Simulation summary

LaY3S6 (space group P2_1/m, no. 11), (010) face, film thickness 6.0 Å; DFT-HSE06; calculated band gap 3.0 eV
Ca2Mg3Zn (space group P63/mmc), (10-10) surface, 10.6 Å film; OFR2; calculated band gap 0.0 eV